Compound; Space group; Theory; Formation energy [eV per atom]; expt.
Mg8Mo16O31F; Cm; r2SCAN+U; -2.23; -
F12PdV2; R-3, No. 148; r2SCAN+U+rVV10; -2.52; -
argyrodite (Ag8GeS6); -; HSE06 hybrid DFT; -0.24; formation enthalpy -310 kJ/mol, or -0.214 eV/atom (298 K, EMF)
MgN4ReSc; R3, No. 146; r2SCAN meta-GGA; -0.91; -
HgMgTe2; R3m, No. 160; r2SCANh; -0.66; -
wurtzite-stannite Cu2GeS4Zn; -; HSE06 hybrid DFT; -0.58; -
In2IrLi; Fm-3m, No. 225; DFT (PBEsol); -0.33; -
Ca4MnSi3; I4/mcm, No. 140; r2SCAN meta-GGA; -0.45; -
Ba8Ga4HfO24Te2Ti; R-3m, No. 166; r2SCAN meta-GGA; -2.66; -
O8PbSn3; C2/c, No. 15; r2SCAN+rVV10; -1.71; -
BCNb2; Cmcm, No. 63; r2SCAN meta-GGA; -0.73; -
Cs2GdH6K; Fm-3m, No. 225; HSE06 hybrid DFT; -0.30; -
Hf4Ru5Si; P4/mmm, No. 123; r2SCAN meta-GGA; -0.79; -
Cu5S3Se; R3m, No. 160; r2SCAN meta-GGA; -0.26; -
CsF8Ga4H3O4; Cm, No. 8; r2SCAN meta-GGA; -2.33; -
Hf3Ti3C4Bi2; P3m1; r2SCAN meta-GGA; -0.79; -